Crystal & Symmetry & Method & Calculated density [g/cc] & Nearest-neighbor distance averaged over all atoms [Å] & Unit-cell edge length a [Å] & Unit-cell parameter c [Å] & Average of the 6 shortest interatomic distances from the Mo site [Å] \\
\hline
Mo3Te5Se & R3 & rVV10 & 7.114 & 2.625 & 6.234 & 20.91 & 2.765 \\